NaCl-type sodium bromide, +2% strain applied along the [001] axis; DFT (PBEsol); lowest optical phonon at the zone centre (negative if imaginary) 115.3 cm⁻¹